Calculated properties

1. interstitial H defect in the near-interface region of an amorphous HfO2/monolayer WSe2 stack, depth 0.3 Å in 1L-WSe2 (from interface 1), 1 O neighbours at q = +1, 1 Hf neighbours at q = -1: HSE06+D3(BJ) (remark: one site in one model; one charge is only metastable; this method missed its lab check) vertical level above valence band of monolayer WSe2 (charge 0 to -1) 0.33 eV, relaxation energy after the vertical transition (charge 0 to -1) 0.34 eV, mass-weighted displacement ΔQ between the charge states (0/-1) 2.0 amu^½ Å
2. an O vacancy near the interface of amorphous Al2O3 on monolayer WSe2, 2.1 Å into the amorphous Al2O3 from interface 2, at a site bonded to 3 Al: HSE06+D3(BJ) (remark: one site in one model; one charge is only metastable; this method missed its lab check; includes rebonding) vertical level above valence band of monolayer WSe2 (charge +1 to 0) 1.40 eV, relaxation energy after the vertical transition (charge +1 to 0) 1.80 eV, mass-weighted displacement ΔQ between the charge states (+1/0) 5.7 amu^½ Å